DFT results

When the gas-phase dissociation InMe3(CO) → InMe3 + CO is calculated with CCSD(T)//ωB97X-D3(BJ) (remark: not checked against measurements), the D_0 is 0.18 eV.

When the 6-cation-layer free-standing (10$\bar{1}$0) slab of hexagonal wurtzite GaN (P63mc) (2×1 surface unit cell, area 33 Å², NH$_3$ adsorbed on both sides, 1 on each) is calculated with r²SCAN+rVV10 (remark: not checked against measurements), the mean interplanar spacing of cation planes 1 and 2 over both film surfaces, indexed from each surface inwards is 2.722 Å, the mean interplanar spacing of cation planes 2 and 3 over both film surfaces, indexed from each surface inwards is 2.750 Å and the mean interplanar spacing of cation planes 3 and 4 over both film surfaces, indexed from each surface inwards is 2.753 Å.

When AlN (wurtzite), Sc content 33.3% of cation sites ((0001) film with ε$_{xx}$ = ε$_{yy}$ = -1% in the film plane, one Al$_{32}$Sc$_{16}$N$_{48}$ SQS supercell, all dipoles reversed together via the layered hexagonal structure) is calculated with DFT-LDA (remark: not checked against measurements), the activation barrier for ferroelectric switching is 246.0 meV per formula unit and the ΔE(reversed − initial), same dopant site occupancy is 1.3 meV per formula unit.

We ran r²SCAN ΔSCF on r²SCAN+rVV10 geometries on an O atom (in CHO2; bonded to C, and to Mg of the surface; accepting an H bond from O; one of 2 alike) of reacted HCOOH (split into CHO2 (on Mg) and H (on O)) on bare MgO(100) (coverage 0.71 per nm²) (remark: not checked against measurements; other products may be lower) and found that its E$_B$(O 1s) − E$_B$(O 1s, O bonded to C in HCOOH gas) is -2.54 eV, its initial-state contribution to the O 1s core-level shift relative to O bonded to C in gas-phase HCOOH is -1.07 eV and its screening contribution to the O 1s binding energy shift with respect to O bound to C in gaseous HCOOH is -1.47 eV.

We ran scalar-relativistic Hartree-Fock on an isolated pair of neutral Li and Zn atoms (lowest electronic state found, relative to the separate atoms) (remark: not checked against measurements) and found that its two-body interaction energy at 0.07 Å separation is 10995.4 eV, its two-body interaction energy at 0.1 Å separation is 6442.3 eV, its two-body interaction energy at 0.125 Å separation is 4498.8 eV, its two-body interaction energy at 0.15 Å separation is 3283.2 eV, its two-body interaction energy at 0.2 Å separation is 1882.0 eV and its two-body interaction energy at 0.25 Å separation is 1153.1 eV.

When a Ga atom (with a share of the trapped electrons; neighbours O at 1.89, 1.90 and 1.96 Å; nearest metal Ga at 2.49 Å; 2.37 Å from the defect) at interstitial H (charge -1; as a hydroxyl; nearest metals Zn at 2.3 Å, Ga at 2.4 Å, Ga at 2.4 Å, In at 2.8 Å and In at 3.2 Å) in non-crystalline In–Ga–Zn oxide with [In]:[Ga]:[Zn] = 1:3:2 is calculated with r²SCAN (remark: not checked against measurements; a learned potential made the glass; metals trap two of the electrons, and in HSE06 such forms are almost never as stable as charge +1; includes a lasting rearrangement of the glass; without the cell's charged background, about 0.2 eV higher per unit of positive charge; with the core hole its sign may differ), the Ga 1s binding energy shift without final-state effects, relative to the Ga average in the defect-free film is 0.51 eV and the initial-state Ga 1s core-level shift (CLS) from the same atom's binding energy in the pristine structure is 0.45 eV.

We ran ωB97X-D3(BJ) on the gas-phase reaction Si(OCH3)3(CH2CH2CH3) + cyclo[NHSiH2NHSiH2] → Si(OCH3)2(CH2CH2CH3)(cyclo[NSiH2NHSiH2]) + CH3OH (second reactant: a molecular model of a silazane ring of two Si; surface modeled: silicon nitride) (remark: a structure keeps a stray imaginary mode) and found that its reacting H-N bond distance in reactant 2 is 1.00 Å and its Mayer's bond order for the reacting hydrogen-nitrogen bond in the second-listed reactant is 0.96.

We ran RPBE on C2H4 adsorbed on bare CoSi2(111), ending in a Si-Co-Si trilayer (coverage 0.91 per nm², intact) (remark: not checked against measurements; distant slab atoms move, so it may depend on the cell's size) and found that its E$_{ads}$ (negative for stable adsorption) is -0.53 eV.